Task: estimate the r2SCAN result for Fe9HfY2 in R-3m, No. 166.
Answer: (ρλ)_max (worst transport axis) 26.7 ×10⁻¹⁶ Ω m² and current spin polarisation P 39 %

Q: What does r2SCAN+U give for Na3LiMo2O6 in P-1?
A: The calculated direct band gap is 1.79 eV.